[PBEsol] CO2 in P3221, (0001) surface, 4.6 Å film: average distance from each atom to its closest neighbor = 1.293 angstrom, z_max − z_min of the slab's atomic positions = 4.591 angstrom, minimum interatomic distance = 1.189 angstrom
[rSCAN] Sn2Ge6S3Se5 in Pm, two-dimensional crystal, 1 layer: VBM depth below vacuum = 4.89 eV
[LDA] Nb-Au compound Nb3Au2 in I4/mmm, (001) facet, 7.6 Å film (remark: doubtful: the k-mesh, or the interpolation on it, may be too coarse): D(E) averaged from about 0.2 eV below to about 0.2 eV above E_F = 1.002 states/eV per atom
[PBE] C49 zirconium disilicide(001) surface, 5.5 Å film: E_vac − E_F = 4.28 eV [expt.: ZrSi2 (Cmcm): work function = 3.95 eV]
[r²SCAN+rVV10] rosiaite-type calcium metaantimonate: calculated widest DOS gap near the Fermi level E_F = 3.580 eV, calculated gap between the highest occupied and lowest unoccupied levels = 3.580 eV [expt.: band gap = 3.6 eV (layered structure)]
[PBE] Al2Ge2O7(001) surface in C2/c, 4.6 Å film: VBM depth below vacuum = 6.60 eV
[HSE03] ordered SnS0.5Se0.5 in P21/m, two-dimensional crystal, 2 layers: calculated direct gap E_g,dir = 1.344 eV
[PBE] ordered Sn0.25Si0.75 in R3m, Si_Sn⁰ defect, 28-atom cell: average outward relaxation of the first-neighbor shell around the defect = -0.180 angstrom, maximum host-atom displacement Δr_max = 0.181 angstrom